DFT results

[HSE06+rVV10 on r2SCAN+rVV10 geometries] one Au atom on a free-standing pristine ZrS₂ monolayer with the octahedral 1T structure (remark: not checked against measurements): ΔE‡ for passage through the sheet from the most stable site = 2.20 eV
[HSE06+rVV10 on r2SCAN+rVV10 geometries] single Cr atom on suspended pristine graphene, 4% biaxial tension applied (remark: not checked against measurements; assumes that the spin changes freely): ΔE‡ for passage through the sheet from the most stable site = 6.53 eV
[r2SCAN+rVV10] Cd/1T-SnS₂ monolayer with one upper-face S monovacancy (one Cd atom, no substrate) (remark: not checked against measurements; may not be converged; a lower state that displaces an atom of the sheet isn't counted): ΔE‡ for passage through the sheet from the most stable site = 1.47 eV
[r2SCAN+rVV10] one Y atom on free-standing monolayer 1H-MoS₂ with O substituting both S atoms of one column (remark: not checked against measurements): ΔE‡ for passage through the sheet from the most stable site = 4.23 eV
[HSE06+rVV10 on r2SCAN+rVV10 geometries] one In atom on a free-standing 1H-MoTe₂ monolayer with a top-bottom Te vacancy pair at the closest possible separation (remark: not checked against measurements; the top is a crossing of two electronic states; assumes that the spin changes freely; leaving the opening costs more; at its deepest site the atom has taken the place of one Mo, which it pushed off): ΔE‡ for passage through the sheet from the most stable site = 1.25 eV
[HSE06+rVV10 on r2SCAN+rVV10 geometries] one Sr atom on free-standing pristine monolayer 1T-SnS2 (remark: not checked against measurements; at its deepest site an atom of Sn is displaced; a lower state that displaces an atom of the sheet isn't counted): ΔE‡ for passage through the sheet from the most stable site = 2.36 eV
[rev-vdW-DF2 on r2SCAN+rVV10 geometries] one Sc atom on free-standing monolayer 1T-TiS2 with two S vacancies, one in each face and as close as they can be (remark: not checked against measurements; the empty opening is metastable; assumes that the spin changes freely; at its deepest site the atom has taken the place of one Ti, which it pushed off): ΔE‡ for passage through the sheet from the most stable site = 1.17 eV
[RPBE on r2SCAN+rVV10 geometries] one Fe atom on suspended single-layer 1H-MoSe₂ with a vacancy cluster of one Mo plus its six nearest-neighbour Se atoms (remark: not checked against measurements; the empty opening is metastable; assumes that the spin changes freely; leaving the opening costs more; a lower state that displaces an atom of the sheet isn't counted): ΔE‡ for passage through the sheet from the most stable site = 0.52 eV
[RPBE on r2SCAN+rVV10 geometries] Sc single atom on a free-standing 1H-MoTe₂ monolayer with a single O-for-Te substitution in the top Te layer (remark: not checked against measurements; the highest hop lies on one face, not in the crossing; at its deepest site the atom has taken the place of one Mo, which it pushed off): ΔE‡ for passage through the sheet from the most stable site = 2.83 eV